crystal; symmetry; theory; volume [Å³ per atom]
hexagonal MnNiGa; P63/mmc; r²SCAN; 13.0
Ni2Fe5; I4/mmm; r²SCAN; 11.5